SnSi3O8 (C2/m), at 9 GPa / WC / volume per atom: 9 Å^3/atom
AlNb₃C₂ (P6₃/mmc, No. 194) / DFT-PBEsol / E_form: -0.6 eV per atom
PbSi₅N₈ (R3̄m, No. 166), under biaxial strain of +4.5% in the (0001) plane / DFT-r2SCAN (remark: doubtful) / ε(0): 18
VBiBa₂O₆ (Pm, No. 6) / DFT-PBE / total DOS at the Fermi energy: 0.225 states/eV per atom / electron spin polarization in an energy window around E_F: 74.86 % / maximum atom-resolved spin moment: 0.460 Bohr magnetons
Sc2Zn3Sb4 (P-43m), at 1 GPa / DFT-PBE / volume per atom: 29 Å^3/atom
B2 ScCd (Pm-3m) / DFT-PBEsol / volume per atom: 21 Å^3/atom
ordered HfSn₀.₅Si₀.₅O₄ (I4̄m2, No. 119), under biaxial strain of -4.5% in the (110) plane / DFT-PBEsol / volume per atom: 11 Å^3/atom
InAsO₄ (P3₁21, No. 152) / MACE-MPA-0 (machine-learned potential) / volume per atom: 17 Å^3/atom
InTe, ultrathin sheet / DFT-PBEsol / mean 2D Young's modulus: 43.51 N/m
NiPdCoRu (Pmmm, No. 47) / DFT-r2SCAN / magnetization M: 1.4 Bohr magnetons per atom
B₂AlN₃ (Cm, No. 8) / revPBE (remark: doubtful: it includes the strain energy of another functional's geometry) / E_form: -1.0 eV per atom
RuTiCa₂O₆ (P4/mmm, No. 123) / MACE-MPA-0 (machine-learned potential) / lowest optical phonon frequency at Γ (imaginary shown as negative): -94.11 1/cm
Sr2HfZrO6 (P4/mbm), +1.2% biaxial strain in the (001) plane / AM05 / calculated smallest direct gap: 3.686 eV
ordered Ge₀.₅Sn₀.₅Ta₂C₂ (P3m1, No. 156), under +3.38% shear between [112̄0] and [11̄00] / MACE-MPA-0 (machine-learned potential) / strain energy: 1.061 meV/atom / shear stress σ_s: 0.643 GPa
beta-PbLi / PBE+D3 / elastic stiffness coefficient c44: 17.17 GPa / Poisson's ratio (Hill): 0.319 / polycrystalline P-wave velocity: 2.645 km s⁻¹ / aggregate shear-wave velocity V_S: 1.364 km s⁻¹ / Debye temperature (elastic): 162.8 K
ordered Zr₀.₅Ti₀.₅O₂ (Cmmm, No. 65), under biaxial strain of +1% in the (001) plane / DFT-PBEsol / distance from Ti to its farthest first-shell neighbor: 1.992 Å / out-of-plane strain ε_⊥ for the (001) orientation: -0.651 %